- ZnIn<sub>2</sub>GeN<sub>4</sub> (I-42m, No. 121): LDA enthalpy of formation -0.44 eV atom⁻¹
- InSnSe (R-3m): r2SCAN+rVV10 (remark: doubtful: it includes the strain energy of another functional's geometry) enthalpy of formation -0.36 eV atom⁻¹
- Nb6FePd (Pm-3): HSE06 enthalpy of formation 0.05 eV atom⁻¹
- AgGa<sub>2</sub>S<sub>3</sub>Br (Cm, No. 8): PBEsol enthalpy of formation -0.63 eV atom⁻¹
- PtNi3Ge2 (P4mm): mBEEF enthalpy of formation -0.39 eV atom⁻¹
- Y<sub>4</sub>Rh<sub>3</sub>Pt (P4/mmm, No. 123): r²SCAN enthalpy of formation -1.00 eV atom⁻¹
- Fe<sub>14</sub>AlGe (Cmmm, No. 65): HSE06 (remark: doubtful) enthalpy of formation -0.07 eV atom⁻¹
- Al<sub>3</sub>B<sub>3</sub>N<sub>4</sub>As<sub>2</sub> (P3m1, No. 156): LAK (remark: doubtful: it includes the strain energy of another functional's geometry) enthalpy of formation -0.47 eV atom⁻¹
- Be2CdZnSe4 (I-42m): HSE06 (remark: doubtful: it includes the strain energy of another functional's geometry) enthalpy of formation -0.81 eV atom⁻¹
- Pd<sub>5</sub>GaP (P4/mmm, No. 123): SCAN+rVV10 enthalpy of formation -0.60 eV atom⁻¹
- In<sub>3</sub>Se (Imm2, No. 44): MS1 (remark: doubtful: it includes the strain energy of another functional's geometry) enthalpy of formation -0.14 eV atom⁻¹
- Sc<sub>3</sub>GaAl<sub>3</sub>N<sub>7</sub> (R3m, No. 160): rSCAN (remark: doubtful: it includes the strain energy of another functional's geometry) enthalpy of formation -1.55 eV atom⁻¹